Calculated properties

Formula & Space group & Method & Colour CIELAB (L*) & Colour CIELAB (a*) & Colour CIELAB (b*) & Colour CIELAB (C*) \\
\hline
Al3Ca3PtSi2 & P-62m, #189 & r2SCAN meta-GGA & 77 & -4 & 7 & 8 \\
Pt2MnSi & Cmcm & r2SCAN meta-GGA & 75 & 0.00 & 0.00 & 0.00 \\
Pb & Fm-3m & r2SCAN meta-GGA & 87 & 1 & -2 & 2 \\
Ag3LaO12Ti4 & Im-3, #204 & r2SCAN meta-GGA & 59 & 3 & 5 & 6 \\
Au3IrZn4 & P4/mmm, #123 & r2SCAN meta-GGA & 86 & 1 & 9 & 9 \\
AgAs2BaCu & I-4m2, #119 & r2SCAN meta-GGA & 74 & -3 & 5 & 6 \\
cerium disulfide (CeS2) & Pnma, #62 & r2SCAN meta-GGA & 61 & -2 & -1 & 3 \\
Sc3Ag2Zn & P-3m1 & r2SCAN meta-GGA & 69 & 5 & -2 & 5 \\
Ca3Ga3Ni2 & Cmcm, #63 & r2SCAN meta-GGA & 81 & -1 & 5 & 5 \\
C2GeInTi4 & P-6m2, #187 & r2SCAN meta-GGA & 76 & -2 & 6 & 7 \\
NbPdAu & Pnma & r2SCAN meta-GGA & 78 & 3 & 5 & 6 \\
AuLa2Zn2 & C2/m, #12 & r2SCAN meta-GGA & 82 & -1 & 7 & 7 \\
Ge4La2MgRh3 & P-4m2, #115 & r2SCAN meta-GGA & 72 & 4 & 4 & 6 \\
AgAu5Zn6 & Cmmm & r2SCAN meta-GGA & 85 & 4 & 1 & 4 \\
YMnRu & Imma & r2SCAN meta-GGA & 79 & 3 & 1 & 3 \\
Ge4Rh4Y3 & Immm, #71 & r2SCAN meta-GGA & 76 & 3 & 9 & 10 \\